Computed values

orthorhombic Ca₂Al₂O₅ (Ima2) by evGW0 from r2SCAN → least direct gap by evGW0 6.70 eV
tetragonal AgIn₂AsSe₂ (I4̄m2), (001) slab by r2SCAN+rVV10 → surface energy 0.32 J/m2
monoclinic Fe₂Ge₃O₈ (C2/m) by r2SCAN+U → calculated band gap 1.85 eV
trigonal SiAs₄Te₇ (P3̄m1) by HSE06 → calculated band gap 0.13 eV